DFT results

Calculations on the band of the bend of CH bonded to two C and Hf (the 4th highest in wavenumber of 5 such; 2 modes per cell) at the reacting site after the step O-Hf(C5H5)(NMe2)(OH)* + H2O → O-Hf(C5H5)(OH)2* + HNMe2 (earlier: HfCp(NMe2)3 binds at O-H and loses NMe2 as HNMe2, then H2O replaces the grafted group's NMe2 with OH, releasing HNMe2) on OH-terminated α-cristobalite SiO2(101) with 4.9 single Si-OH groups per nm² (supercell cross-section 1.6 nm²) with r²SCAN+rVV10 (remark: such values missed their lab check in r2SCAN+rVV10; the product may have lower forms) yield an ω_harm (intensity-weighted mean) of 912 cm^-1 and a harmonic frequency ω of the deuterated analog (D for H) of 737 cm^-1.